DFT results

Within PBE+D3(BJ), ordered ZnS0.5Se0.5 (R3m) is found to have a V/N of 21 Å³/atom.
Within DFT (r2SCAN), ZrTa3C4 (C2/m) (under biaxial strain of +0.5% in the (001) plane) is found to have a V/N of 12 Å³/atom.